r2SCAN predicts that the Ca-La-Pd compound Ca2LaPd (Pnma) has an average lanthanum spin moment with its induced spin polarisation included of 0.62 μ_B.
r2SCAN+rVV10 shifted to the HSE06 gap predicts that barium gallium tin selenide (BaGa2SnSe6) (C2/c) has a computed absorption onset relative to the band gap of 0.06 eV, a threshold energy for direct absorption of 10 per micrometer of 2.39 eV, an α_dir(589 nm) of 3.8 per μm and a photovoltaic efficiency limit of a 0.5 μm film from direct optical transitions of 29.0 %.
r2SCAN+rVV10 gives lanthanum magnesium gallium selenide (La2MgGaSe5) (Cmc21) a per-atom electron population of the occupied Se(4p) states of 4.7 and a normalized first moment of the occupied Se 4p projected density of states about EF of -4.35 eV.
r2SCAN+rVV10 predicts that Cs2PdH2 (Pnnm) has a ΔEf of -0.3 eV per atom.
r2SCAN predicts that GeLaS3 (P21/c) has a C11 of 63.3 GPa, a C12 of 36.0 GPa, a C13 of 31.1 GPa, a C22 of 80.1 GPa, a C23 of 42.7 GPa and a C33 of 71.0 GPa.
r2SCAN+rVV10 predicts that yttrium tin sulfide (Y5SnS5) (C2/m) has an incompressibility of 70 GPa.
r2SCAN gives yttrium iridium aluminum germanide (Y3IrAl3Ge2) (P-62m) a shear modulus of 74.5 GPa, a Young's modulus of elasticity of 180 GPa, a Poisson's ratio ν of 0.21, a crystal density of 6.42 g/cc, a bulk modulus B of 102 GPa and a Ranganathan–Ostoja-Starzewski anisotropy index of 0.37.
r2SCAN predicts that ordered BaZn2Ga1.5Al0.5 (P-4m2) has an Al quadrupolar coupling magnitude of 7.41 MHz and a highest-frequency Al NQR line of 2.22 MHz.
r2SCAN gives the 119Sn Mössbauer spectrum of lanthanum tin fluoride (LaSnF7) (P21/c) a chemical isomer shift of tin relative to SnO2 or CaSnO3 of -0.36 mm/s, a tin quadrupole splitting Δ of 0.09 mm/s, a principal component of the electric field gradient at the tin site of -1.01 ×10²¹ V/m² and a tin electric field gradient (EFG) asymmetry parameter of 0.35.
r2SCAN predicts that the Ca-Au-Al compound Ca3Au4Al4 (Immm) has a width of the photon-energy range with hyperbolic dispersion of 0.00 eV and a ⟨ε2^inter⟩ (800–2500 nm) of 36.
r2SCAN predicts that the Ni-Au-Zn compound NiAuZn (I4mm) has a 400–700 nm absorption cross section per volume of a sphere in water in the small-particle limit of 21 μm²/μm³ and a 700–1350 nm absorption cross section per volume of a sphere in water in the small-particle limit of 4.8 μm²/μm³.
r2SCAN predicts that monoclinic Ba2MgO7Si2 has a C46 of -7.5 GPa.
r2SCAN+U+rVV10 predicts that sodium cerium titanium chloride (Na2CeTiCl8) (P2/m) has a spin splitting between the valence band edges of 2.53 eV and an energy of the other spin channel's band edge above the conduction band minimum of 0.63 eV.
r2SCAN+U predicts that Fe3Li2O8Sb (P63mc) has a ΔEf of -1.9 eV per atom.
r2SCAN predicts that the 193Ir Mössbauer spectrum of Ca-Fe-Ir compound Ca2FeIr2 (Immm) has an Ir isomer shift relative to Ir metal of 2.09 mm/s.
r2SCAN gives calcium yttrium platinum phosphide (Ca2YPt7P3) (I-4m2) a free-carrier plasma energy without interband screening of 2.60 eV, a smallest eigenvalue of the unscreened plasma frequency tensor of 1.57 eV, a position of the lowest plasmon resonance of 14.31 eV, a percentage of solar radiation absorbed by an opaque slab of 45 %, a visible light transmittance of a 10 nm film of 24 % and a width of the photon-energy range with hyperbolic dispersion of 0.00 eV.
r2SCAN predicts that the Y-Pd-Ag compound Y2PdAg (Fm-3m) has an interband contribution to ε2 at 0.5 eV of 31, an interband contribution to ε2 at 0.75 eV of 19, an interband contribution to ε2 at 1 eV of 14, an interband contribution to ε2 at 1.25 eV of 7.9, an interband contribution to ε2 at 1.5 eV of 5.0 and an interband contribution to ε2 at 2 eV of 7.2.
r2SCAN predicts that Sr2YAsO6 (Fm-3m) has a ΔEf of -2.8 eV per atom.
r2SCAN predicts that In2NOZr6 (I4/mmm) has a ΔEf of -1.1 eV per atom.
r2SCAN predicts that the Ba-Hg-In compound Ba3Hg10In (Immm) has a bare plasma frequency ωpl of 3.00 eV, a r.m.s. Fermi speed of 4.81 ×10⁵ m/s, an interconnect figure of merit ρλ of 28.6 ×10⁻¹⁶ Ω m², a lowest free-carrier plasma energy of 2.56 eV, a maximum plasma energy ħω_p of 3.41 eV and a resistivity–mean free path product along the best axis of 24.1 ×10⁻¹⁶ Ω m².
r2SCAN predicts that ZrPdSi (Pnma) has an interband contribution to ε2 at 3 eV of 15 and an interband contribution to ε2 at 5 eV of 8.3.
r2SCAN+rVV10 gives NaPdCl4 (P21/c) a conduction-band mass along the layers of 30 m0, an electron density-of-states effective mass of 10 m0, an effective DOS Nc (T = 300 K) of 8.4e+20 per cm³, an E(next same-spin CB) − E(lowest CB) of 0.00 eV, a hole effective mass of 17 m0 and a hole mass mh along the layers of 18 m0.
r2SCAN gives the Ca-Y-Mg compound CaY2Mg6 (P6/mmm) a principal component of the electric field gradient at the magnesium site of 1.34 ×10²¹ V/m², a magnesium electric field gradient (EFG) asymmetry parameter of 0.63, a Mg quadrupolar coupling magnitude of 6.46 MHz and a highest-frequency Mg NQR line of 1.81 MHz.
r2SCAN predicts that Sc5Mg3 (P4/mmm) has a cell volume per atom of 24 Å³ per atom.
r2SCAN predicts that ordered BaIn1.5Al2.5 (P-4m2) has a bare plasma frequency ωpl of 3.52 eV, a r.m.s. Fermi speed of 7.36 ×10⁵ m/s, an interconnect figure of merit ρλ of 31.5 ×10⁻¹⁶ Ω m², a lowest free-carrier plasma energy of 1.51 eV, a maximum plasma energy ħω_p of 4.18 eV and a resistivity–mean free path product along the best axis of 22.9 ×10⁻¹⁶ Ω m².
r2SCAN+rVV10 shifted to the HSE06 gap predicts that L-cysteine form I (C3H7NO2S) has a static index of refraction (electronic only) of 1.67, a clamped-ion dielectric permittivity ε(∞) of 2.78, an index of refraction at 589 nm of 1.69, a long-wavelength Δn of 0.006, a birefringence at 589 nm of 0.004 and an Abbe number Vd of 48.
r2SCAN gives iridium bismuth arsenide (IrBiAs) (P21/c) a hole effective mass at 5 degrees from the crystallographic c direction of 0.19 m0, a mh* (∥ b) of 0.36 m0 and a valence-band hole effective mass at an angle of 5° to the reciprocal axis a* of 0.81 m0.
r2SCAN predicts that the Hf-Ta-Co compound Hf2Ta5Co6 (R-3m) has a per-atom electron population of the occupied Hf(5d) states of 3.2, a normalized first moment of the occupied Hf 5d projected density of states about EF of -2.22 eV, a per-atom electron population of the occupied Ta(5d) states of 4.1, a normalized first moment of the occupied Ta 5d projected density of states about EF of -2.43 eV, a per-atom electron population of the occupied Co(3d) states of 7.8 and a normalized first moment of the occupied Co 3d projected density of states about EF of -2.27 eV.
r2SCAN+rVV10 shifted to the HSE06 gap gives Na3Pu2SbTe6 (C2/m) an index of refraction at 589 nm for light polarized perpendicular to the ab-plane of 2.87, an index of refraction along a at a wavelength of 589 nm of 3.49 and a nb(589 nm) of 3.54.
r2SCAN gives scandium zirconium niobium oxide (ScZr2NbO) (P4/mmm) a worst-axis resistivity scaling figure of merit ρ0 × λ of 12.0 ×10⁻¹⁶ Ω m².
HSE06 predicts that C21H15F2NO (P21) has a computed band-gap energy of 3.9 eV.
r2SCAN+rVV10 predicts that Gd2CoSiI2 (P3m1) has a ΔEf of -1.1 eV per atom.